First-principles data

## W(110) at a terrace loading of 0.9 Cl/nm², etch step *WO2 + *Cl → WO2Cl(g) (the W is an adatom, and takes Cl from the terrace), cell area 1.13 nm²
transition-state theory on r²SCAN+rVV10 results
remark: not checked against measurements; a higher saddle may lie on the way; the products lie above the transition state
lg(k/s⁻¹) for passage over the barrier at 25 °C: -3.3
lg(k/s⁻¹) for passage over the barrier at 250 °C: 3.7
lg(k/s⁻¹) for passage over the barrier at 600 °C: 7.4

## amorphous phase of In-Ga-Zn-O with 1:3:6 cation stoichiometry, O atom (bonded to 1 In, 2 Ga and 1 Zn; 3.19 Å from the defect) at interstitial H (charge +1; as a hydroxyl; nearest metals Zn at 2.5 Å, Zn at 2.7 Å, In at 2.7 Å, Zn at 2.7 Å and Ga at 2.8 Å)
r2SCAN meta-GGA results
remark: not checked against measurements; a learned potential made the glass; includes a lasting rearrangement of the glass; without the cell's charged background, about 0.2 eV higher per unit of positive charge; with the core hole its sign may differ
O 1s binding energy shift in the initial-state approximation, relative to the O mean in the pristine film: 0.71 eV
O 1s binding energy shift without final-state effects, relative to the same atom in the absence of the defect: 0.09 eV

## OsGe2 (osmium digermanide) (C2/m, No. 12), relaxed using the r2SCAN functional, b the shortest axis and a the longest
LAK + Boltzmann transport with a constant relaxation time results
remark: the same calculation in r2SCAN missed its lab check on Hall coefficients for a constant mean free path; its Fermi surface is small, so slight doping could change this greatly; it has a gap, or nearly one, in some functional, so may be no metal; a component's sign depends on the scattering that is assumed; so anisotropic that a polycrystal's value can lie far from the mean
directionally averaged low-field Hall coefficient R0 at T = 295 K: -66.2 ×10⁻¹⁰ m³/C

## reaction Ru(acac)3* → Ru(CH3C(O)CC(CH3)O)(acac)2* + H* on Ru/Si-terminated CsCl-type RuSi(110), acac: acetylacetonate
rev-vdW-DF2 results
remark: this method missed its lab check; the barrier may be too low, as DFT didn't follow the whole path
activation energy (Ea) relative to the adsorbed reactant state: 0.84 eV
transition-state energy relative to the gas-phase reactant: -0.41 eV

## β-Si3N4(0001) with 6.0 NH2 and 6.0 NH per nm², Ta atom (bonded to 5 Cl, and to N of the surface) of intact adsorbed TaCl5, coverage 0.67 per nm²
PBEsol ΔSCF on r²SCAN+rVV10 geometries results
remark: not checked against measurements; a bond of the surface opens; less sure, as electrons probably drifted into a level that the hole pulls down; less sure for a transition metal in a compound
shift in Ta 4f7/2 core ionisation energy relative to tantalum attached to 5 Cl in TaCl5 gas: -3.96 eV

## the gas-phase dissociation IrOI → IrO + I
PBE0-D3(BJ)//ωB97X-D3(BJ) results
remark: not checked against measurements; a ground state's spin is unsure
bond cleavage energy at 0 K: 2.81 eV

## CHCHCCO* on Cu(111)
RPBE//rev-vdW-DF2 results
remark: the same calculation in rev-vdW-DF2 missed its lab check
energy of formation from CH4(g), H2O(g) and H2(g): 7.95 eV

## gas-phase dissociative ionization e⁻ + GeF4(py) → GeF4 + pyridine⁺ + 2 e⁻, py: pyridine
ωB97M-V//ωB97X-D3(BJ) results
remark: not checked against measurements
thermochemical threshold Eth(0 K): 9.93 eV

## a-InGaZnO4 (low density, 4.75 g/cc), O atom (bonded to 2 In and 1 Ga; 3.40 Å from the defect) at an O vacancy (charge 0; the missing O was bonded to 2 In and 1 Zn; nearest metals Zn at 1.6 Å, In at 1.9 Å, In at 2.5 Å, Ga at 3.0 Å and Ga at 3.5 Å)
LAK on r²SCAN geometries results
remark: such values missed their lab check; a learned potential made the glass
NQCC C_Q for ¹⁷O: -4.70 MHz

## amorphous phase of In-Ga-Zn-O with 5:1:6 cation stoichiometry, O atom (bonded to 1 In and 3 Zn; 3.78 Å from the defect) at an O vacancy (charge +2; the missing O was bonded to 2 In and 2 Zn; nearest metals Zn at 2.3 Å, In at 2.4 Å, Zn at 2.5 Å, In at 2.6 Å and Zn at 3.0 Å)
r2SCAN meta-GGA results
remark: such values missed their lab check; a learned potential made the glass
NQCC C_Q for ¹⁷O: -1.54 MHz
asymmetry parameter η of the electric field gradient tensor: 0.27

## stack of α-In2Se3-type Ga2Se3 (fourfold side down), α-In2Se3-type Ga2Se3 (fourfold side up) and α-In2Se3-type Ga2Se3 (fourfold side down) (bottom to top) in AbBcA BcAaB AbBcA stacking, registry given bottom first, anions in caps
optB86b-vdW results
remark: not checked against measurements
valence band maximum with respect to the top-surface vacuum level: -6.113 eV
energy of the conduction band bottom with the top-side vacuum level set to zero: -5.454 eV

## gaseous NbH4, name: niobium tetrahydride
binary-encounter-Bethe (BEB) theory on Hartree-Fock orbitals with an ωB97M-V threshold results
remark: not checked against measurements; Hartree-Fock's electronic state may differ from DFT's
Maxwellian-averaged ionization rate coefficient at an electron temperature of 2 eV: 2.5e-16 m³/s
Maxwellian-averaged ionization rate coefficient at an electron temperature of 3 eV: 2e-15 m³/s
Maxwellian-averaged ionization rate coefficient at an electron temperature of 5 eV: 1.2e-14 m³/s
Maxwellian-averaged ionization rate coefficient at an electron temperature of 10 eV: 5.7e-14 m³/s

## TiCp(NH) adsorbed on N/Ti-terminated TiN(100)
rev-vdW-DF2 results
q_Bader(ads): -0.12 e
adsorption-induced work function shift Δφ for a surface area of 1.07 nm² per adsorbate: 0.21 eV
wavenumber of the stiffest harmonic adsorbate mode: 3432 1/cm

## Si(001)-2x1:H, reaction Si2H6(g) + H* → Si2H5* + H2(g) (exchange with a surface group; the molecule's Si atom gives one of its own H atoms to the leaving group, and takes the surface's) at a surface Ge atom next to Si, surface supercell of 2.36 nm²
ωB97M-V//r²SCAN+rVV10 results
remark: not checked against measurements
E_ads of the unreacted molecule (negative = bound): -0.49 eV
reaction energy from separated reactants to separated products: -0.44 eV
reaction energy excluding product desorption (separated reactants to adsorbed products): -0.52 eV
energy of desorption of the gaseous product: 0.08 eV

## Si dangling bond (backed by three O) with added H near the interface of SiO2 on Si0.75Ge0.25(110) strained to Si, 4.3 Å into the a-SiO2 from interface 2
r2SCAN meta-GGA results
remark: one site in one model; this method missed its lab check
relaxed Si-H bond length, charge 0: 1.462 angstrom
ωe of the Si-H stretch, charge state 0: 2335 1/cm
anharmonic Si-H stretch wavenumber, charge state 0: 2271 1/cm
harmonic vibrational frequency of the Si-D stretch, charge 0: 1680 1/cm
anharmonic Si-D stretch wavenumber at charge state 0: 1647 1/cm

## amorphous WO3 with 4.1 OH/nm² (model of the native oxide on W), reaction O-H* + HfCl4 → O-HfCl3* + HCl, supercell area of 1.46 nm²
rev-vdW-DF2//r²SCAN+rVV10 results
remark: r2SCAN+rVV10 missed its lab check on barriers; one patch of a glass that a learned potential made
energy barrier with respect to the adsorbed state: 0.42 eV
ETS relative to the separated reactants: -0.61 eV

## CH3OH on Ir(111) in the presence of preadsorbed EtCp (1.9 ligands/nm²), A = 1.61 nm²
r²SCAN+rVV10//rev-vdW-DF2 results
remark: the same calculation in rev-vdW-DF2 missed its lab check on clean surfaces
adsorption energy E_ads (negative = bound): -0.67 eV

## Sc-doped, O-deficient tetragonal ZrO2 (P42/nmc) with Sc on 6.25% of cation sites and compensating vacancies on 1.56% of O sites, on a (001) polar-phase template at 0% epitaxial strain, in its own energetically favored orientation, one Zr30Sc2O63 quasirandom configuration
DFT-LDA results
remark: not checked against measurements
orientationally averaged ε∞: 5.50

## N loss from adsorbed MoN(PF3)2 to give Mo(PF3)2* and N* on β-Mo2N(001) with Mo/N termination
harmonic transition-state theory on RPBE//rev-vdW-DF2 results
base-10 logarithm of the forward reaction rate constant in s⁻¹ at 200 °C: 5.8
base-10 logarithm of the forward reaction rate constant in s⁻¹ at 300 °C: 7.0
base-10 logarithm of the forward reaction rate constant in s⁻¹ at 400 °C: 7.8
log10 of the reverse rate constant in s⁻¹ at 300 °C, per site at unit coverages: 6.4

## gas-phase reaction SiCl(OMe)3 → SiCl(OMe)2 + OMe
a collision-limit estimate on ωB97M(2)//PBE0-D3(BJ) results
remark: not checked against measurements
upper-limit estimate of log10(k∞ / s⁻¹) at T = 200 °C: -37.0
upper-limit estimate of log10(k∞ / s⁻¹) at T = 300 °C: -27.1
upper-limit estimate of log10(k∞ / s⁻¹) at T = 400 °C: -20.2

## the gas-phase dissociative electron attachment e⁻ + MoO2HCl → MoO2H⁻ + Cl
CCSD(T)//ωB97X-D3(BJ) results
remark: not checked against measurements; some of this molecule's thresholds have a large triples correction
thermochemical threshold Eth(0 K): 2.30 eV

## LaPt2Ge2 (P4/nmm, No. 129), r2SCAN-relaxed structure
r²SCAN+SOC + Boltzmann transport with a constant mean free path results
remark: the same calculation in r2SCAN missed its lab check; so anisotropic that a polycrystal's value can lie far from the mean
apparent charge-carrier density from the modulus of the mean Hall constant at 295 K: 12.1 ×10²² cm⁻³
μH(295 K) per nm of mean free path: 0.344 cm²/(V s)

## lone Ir ad-atom on Ti(0001), no reaction with the surface
DFT (PBEsol) results
remark: the same calculation in r2SCAN+rVV10 missed its lab check; includes a change of the slab's own moment; the program warned about an electronic state; the slab's magnetism may be an artefact
binding energy relative to the free atom (positive = bound): 9.24 eV

## gaseous BiH, name: bismuth monohydride
ωB97M-V//ωB97X-D3(BJ) results
contribution of bismuth 6p atomic orbitals to the molecular orbital that loses an electron on vertical ionization: 99 %
r.m.s. radius of the orbital that loses an electron on vertical ionisation: 1.7 angstrom